formula, space group, case, functional, remark, result
tetragonal TiSiC2, P-4m2, +2% [001] uniaxial strain, r2SCAN, without LO-TO splitting, highest Γ-point phonon frequency 824 cm^-1
tetragonal Mg3Sc4Ir, P4/mmm, -, r2SCAN, doubtful, highest spin magnetic moment among all atomic sites 0.305 μB
hexagonal TaRhPt, P63/mmc, -, revTPSS, -, atomic volume 15 Å3/atom
AlB2-type YB2, -, -, PBEsol+SOC, -, density of electronic states g(E) within roughly 0.4 eV on either side of the Fermi level 0.347 states/eV per atom
monoclinic Na3AgBr3I, Cm, -, r²SCAN+D3(BJ)-ATM, -, theoretical band gap 3.4 eV
Pd2CuSn2, P-3m1, -, HSE06, -, lowest Γ-point phonon frequency excluding acoustic modes (imaginary reported as negative) 80.81 cm^-1
tetragonal Cu2AlGaSe4, I-4, -, PBEsol, -, atomic volume 21 Å3/atom
LiZrSe2, P-3m1, -1.5% uniaxial strain along [0001], PBEsol, -, lowest Γ-point phonon frequency excluding acoustic modes (imaginary reported as negative) 147.6 cm^-1